First-principles data

crystal	space group	case	functional	remark	ZPE-uncorrected E_bind(C_i–vacancy) with attraction taken as positive [eV]	C–vacancy binding energy (relative to interstitial C, positive for attraction, with r2SCAN ZPE correction) [eV]
NW	No. 221	C bound to the W vacancy, C in 5-fold W coordination	RPBE on rescaled r2SCAN geometries	not checked against measurements	1.04	1.04
Ta	No. 136	bound vacancy–carbon pair, most stable inequivalent Ta site, C coordinated by 7 Ta, host Ta relaxed off their lattice sites	RPBE on rescaled r2SCAN geometries	not checked against measurements; includes the vacancy's move to another kind of site	0.38	0.38